Calculated properties

EV93 gives MgBeZn4S6 (Cm) a calculated energy gap of 3.3 eV.
HSE06 hybrid DFT gives HfTa2WO10 (P4) (at 10 GPa) a calculated energy gap of 3.3 eV.